{"compound": "tetragonal potassium azide", "method": "G0W0+BSE", "binding energy of the lowest zero-momentum exciton [eV]": 3.100, "refractive index n at 589 nm with electron-hole interaction": 1.606}